SrAgVTe₃ (100) surface (space group P2₁/m), 7.6 Å thin film by HISS => E_vac − E_CBM 4.02 eV
SrPtWO6 (space group P312), (11-20) surface, 10.5 Å film by r2SCAN (remark: doubtful: a missing or small moment may come from starting with too little spin, or none) => E_vac − E_CBM 5.66 eV
ordered PbS₀.₅Te₀.₅ (112̄0) surface (space group R3m), 10.6 Å thin film by r2SCAN+rVV10+SOC => E_vac − E_CBM 3.71 eV
TiMo₄S₈Se₂, 2D sheet by HSEsol (remark: doubtful) => E_vac − E_CBM 5.71 eV
MgCdZn₂Te₄ (112̄0) surface (space group P3m1), 4.4 Å thin film by vdW-DF2 => E_vac − E_CBM 3.66 eV
Cs₂PdS₂ (100) surface (space group Cmc2₁), 3.7 Å thin film by r2SCAN => E_vac − E_CBM 2.69 eV
RbKZn2P2 (space group P-3m1), (11-20) surface, 8.1 Å film by r2SCAN+rVV10 => E_vac − E_CBM 2.07 eV
AgHgSI (010) surface (space group P2₁2₁2₁), 11.3 Å thin film by PBEsol => E_vac − E_CBM 4.20 eV
Hf₂PtS₃Se₃, 2D sheet by PBEsol => E_vac − E_CBM 4.75 eV
InGa₃Se₃S, neutral V(S) center in a sheet, 48-atom supercell by PBEsol => E_vac − E_CBM 4.58 eV
Na₂Li₂NpO₅ (010) surface (space group Cm), 9.0 Å thin film by HSE12s => E_vac − E_CBM 1.67 eV
cadmium sulfide (CdS) (space group R3m), (112̄0) surface, 10.3 Å thin film by PBEsol => E_vac − E_CBM 4.37 eV; vs experimental value: CdS (P63mc): electron affinity = 4.5 eV (approximate value)
In2Ga4As3Sb3 (space group P31m), (10-10) surface, 6.4 Å film by HSE06 => E_vac − E_CBM 4.19 eV
MgSbSe₂Br, (110) surface slab, slab thickness of about 11 Å, indexed in the ordered cell, Br atoms nearest the surface replaced with Cl by r2SCAN => E_vac − E_CBM 4.14 eV
NaSO₄ (001) surface (space group P1̄), 11.5 Å thin film by HSE06 => E_vac − E_CBM 1.77 eV
RbAu₂PSe₄ (010) surface (space group I222), 4.0 Å thin film by PBEsol => E_vac − E_CBM 3.32 eV
sodium chromate (Na₂CrO₄) (space group I4̄2m), (100) surface, 11.0 Å thin film by HSE06 => E_vac − E_CBM 3.32 eV
WMo₃Se₄Te₄ (space group Cm), 2D sheet, 2 monolayers by r2SCAN+D3(BJ) (remark: doubtful) => E_vac − E_CBM 4.88 eV
BaMgS₂ (001) surface (space group Pnma), 6.9 Å thin film by rev-vdW-DF2 => E_vac − E_CBM 3.80 eV
Cs4ZnAs2 (space group R-3m), (11-20) surface, 12.3 Å film by optB88-vdW => E_vac − E_CBM 1.31 eV
Ca₂CdO₃ (101̄0) surface (space group P3̄m1), 5.9 Å thin film by HSE06 => E_vac − E_CBM 2.71 eV
ordered Mg₀.₂Cd₀.₈O, (001) surface slab, ~9 Å thick, outermost Cd replaced by Zn by PBEsol => E_vac − E_CBM 5.13 eV
K₃OBr (100) surface (space group P4/mbm), 14.5 Å thin film by HSE06 => E_vac − E_CBM 0.71 eV
lutetium oxide (Lu₂O₃) (space group R3̄c), (0001) surface, 9.8 Å thin film by r2SCAN+D3(BJ) => E_vac − E_CBM 1.02 eV; vs experimental value: Lu2O3 (Ia-3): electron affinity = 2 eV
GaS₂ (space group P1̄), 2D sheet, 1 monolayer by HISS => E_vac − E_CBM 3.32 eV
KBaSb (112̄0) surface (space group P6₃/mmc), 11.9 Å thin film by LDA => E_vac − E_CBM 2.74 eV
VSnS₄ (001) surface (space group P2₁/c), 6.2 Å thin film by HSE06 => E_vac − E_CBM 4.35 eV
ordered AlP₀.₅Sb₀.₅ (110) surface (space group I4̄2d), 6.2 Å thin film by HSE06 => E_vac − E_CBM 4.91 eV
ScNb₂O₆ (010) surface (space group P2₁/c), 9.5 Å thin film by MS-PBEl => E_vac − E_CBM 3.94 eV
α-La₂WO₆ (010) surface, 8.8 Å thin film by TASK => E_vac − E_CBM 2.44 eV
AcAt₃, (0001) surface slab, ~12 Å thick, outermost At replaced by Br by r2SCAN-L => E_vac − E_CBM 2.72 eV
YNbN₂ (100) surface (space group Pnma), 8.4 Å thin film by r2SCAN => E_vac − E_CBM 3.77 eV